Crystal; System; Theory; Isotropic ¹³C hyperfine coupling constant [MHz]; ¹³C anisotropic hyperfine parameter b (A∥ = a + 2b) [MHz]; N↑ − N↓ in the atom's Voronoi cell [electrons]; net s-electron spin within the atom's projector augmented-wave sphere [electrons]; p-orbital spin population in the atom's PAW sphere [electrons]
4H-SiC; (Cᵢ + As_Si) complex, 4H polytype, charge 0, spin 1/2, on the hexagonal site of Si, about Cs symmetry, nucleus: C with 4 Si at 1.85 to 1.89 Å, 3.72 Å from the atom with the most spin, mean of 2 alike; HSE06; 25.0; 2.28; 0.024; 0.004; 0.011